Simulation summary

- Ta occupying a Ni site at the coincidence-site-lattice Σ9 (221)[11̄0] symmetric tilt boundary in CsCl-type NiAl, solute swapped for a Ni atom 2.7 Å from the plane of the boundary, one per 0.74 nm² of boundary area: r2SCAN (remark: not checked against measurements) segregation energy relative to a substitutional site in bulk NiAl (negative = favorable segregation) -0.35 eV
- β-Ga2O3 (C2/m), Nb on Ga's site, on the Ga site with 6 O neighbours at a mean 2.00 Å, net spin 0 μB at charge +2 and 1 μB at charge +1: DD-r2SCAN (remark: such values missed their lab check) vertical photoluminescence energy for electron capture at charge +2 0.76 eV, E_abs for electron photoemission to the conduction band from q = +1 (vertical) 3.06 eV
- bare Ag(111) surface, ordered monolayer of the sulfonic acid C12H26O3S (R-SO3H → RSO3* + ½ H2, R = dodecyl), Γ = 3.97 molecules nm⁻², 2/cell: rev-vdW-DF2 (remark: this kind of calculation missed its lab check; such changes were mostly too negative) Φ_coated − Φ_uncoated -1.02 eV
- the reaction Ru(CH2CHCHCH2)(CO)3* → Ru(CH2CHCHCH2)(CO)2* + CO* on Ru(0001) precovered with 7.5 CO per nm², 1.59 nm² cell: r2SCAN+rVV10//rev-vdW-DF2 (remark: the same calculation in rev-vdW-DF2 missed its lab check on clean surfaces' barriers; the saddle has no imaginary mode on a rigid slab; it binds differently on the clean surface) transition-state energy relative to that on the clean surface, both referenced to the gas phase 0.43 eV
- V_O + F near the interface of o-Hf₀.₅Zr₀.₅O₂(100) on amorphous Al₂O₃, 0.7 Å from interface 1 on the amorphous Al₂O₃ side: r2SCAN (remark: one site in one model; a lower structure may be missing; not checked against measurements) binding energy (positive if bound) relative to a free F atom (Fermi level at the VBM of orthorhombic Hf0.5Zr0.5O2) 3.49 eV, binding energy (positive if bound) relative to a free F atom (Fermi level at mid-gap of orthorhombic Hf0.5Zr0.5O2) 5.72 eV
- amorphous Ga-Zn-O with Ga:Zn = 1:1, Zn atom (bonded to 4 O; 1.83 Å from the defect) at an O vacancy (charge +2; the missing O was bonded to 2 Ga and 1 Zn; nearest metals Zn at 1.8 Å, Ga at 2.0 Å, Ga at 2.4 Å, Ga at 3.0 Å and Zn at 3.2 Å): r2SCAN (remark: such values missed their lab check; a learned potential made the glass) ⁶⁷Zn quadrupole coupling constant (C_Q) 33.5 MHz, asymmetry parameter η of the electric field gradient tensor 0.45
- HCOOH adsorbed on Mo(321) precovered with 5.4 I per nm², 1.11 nm² cell: rev-vdW-DF2 (remark: this method missed its lab check on clean surfaces; the layer rearranges into a higher form than its reference, and a lower one may exist) E_ad (negative = bound) -0.52 eV, shift in adsorption energy vs. the clean surface (positive if weaker) 1.24 eV
- cubic Al₃InP₄ (No. 215), Fe substitutional on Al, ordered phase of the alloy: r2SCAN with HSE06 band edges (remark: this method missed its lab check on levels) zero-phonon line for hole capture in charge state -1 1.33 eV, E_rel (h⁺ capture at q = -1) 0.10 eV, 300 K emission peak width (FWHM) for capture of a VBM hole by the -1 charge state 0.17 eV
- SiH3(NMe2) adsorbed on bare Au(111), coverage 0.86 per nm², intact: r2SCAN+rVV10 (remark: this method missed its lab check; the real surface's reconstruction is left out) energy of adsorption, negative when adsorption is favorable -0.94 eV
- wurtzite GaN (P63mc), Si on Ga's site next to interstitial H, net spin 1 μB at charge +1 and 0 μB at charge 0: DD-r2SCAN (remark: one charge is never the lowest (negative U); the pair isn't bound at some charges; such values missed their lab check) vertical photoluminescence energy for electron capture at charge +1 0.79 eV, E_abs for electron photoemission to the conduction band from q = 0 (vertical) 3.28 eV, E_em for hole capture at q = 0 (vertical, if radiative) 0.41 eV, E_opt (vertical), hole photoionization to the valence band from charge +1 2.90 eV
- cubic diamond (C), substitutional W, spin-polarized, total moment 0 μB at charge state -2 and 1 μB at charge state -3: HSE06 + one-dimensional multiphonon theory (remark: an unsure charge correction; the repulsion is overstated; depends on where the coupling is taken; such values missed their lab check badly, and real capture can be far faster) direct MPE electron capture cross section at room temperature (initial charge -2) 1.2e-23 cm², direct MPE electron capture cross section at 450 K (initial charge -2) 1.8e-22 cm², electron capture coefficient C_n at room temperature by direct multiphonon capture, initial charge state -2 2.1e-16 cm³/s, activation energy of the electron capture cross-section near 300 K, charge state -2 0.19 eV
- a single Ni adatom on Mg(0001): transition-state theory on r2SCAN+rVV10 (remark: this method missed its lab check on barriers; the adatom is metastable, as it's lower once it enters or rearranges the surface) surface-diffusion hop rate per path, lowest-barrier direction, 25 °C 1.2e+11 s⁻¹
- unfunctionalized AlN(101̄0), ordered monolayer of the carboxylic acid C13H26O2 (R-COOH → RCOO* + H*, R = dodecyl, H* on a surface anion), Γ = 4.32 molecules nm⁻², 2/cell: optB88-vdW on rev-vdW-DF2 geometries (remark: not checked against measurements) grafting energy per molecule from the vapour onto the ungrafted surface (favourable when negative) -5.41 eV
- an extra He atom in amorphous TaN, in one cell, at the highest saddle of the easiest endless path, with nearby atoms Ta 1.91, N 2.08, Ta 2.27 Å away: r2SCAN (remark: a learned potential made the glass; no mode is imaginary here, as the unstable one also moves the host) He vibrational frequency (frozen host, lowest of three modes) 268 cm^-1, frozen-host He vibrational frequency ν_2 (second of three in ascending order) 569 cm^-1, He vibrational frequency (frozen host, highest of three modes) 783 cm^-1
- gaseous PMe(OiPr), name: isopropoxo(methyl)phosphorus: ωB97M-V//ωB97X-D3(BJ) (remark: not checked against measurements) adiabatic electron affinity E_ea 0.52 eV
- ferroelectric TaLiO₃, Sr substitutional on Ta: DD-RSH-CAM r_min(Sr–O), charge state q = +3 2.30 Å, magnitude of the Sr displacement from its lattice site for defect charge +3 0.43 Å, r_min(Sr–O), charge state q = +1 2.28 Å, magnitude of the Sr displacement from its lattice site for defect charge +1 0.28 Å, r_min(Sr–O), charge state q = -3 2.27 Å, magnitude of the Sr displacement from its lattice site for defect charge -3 0.11 Å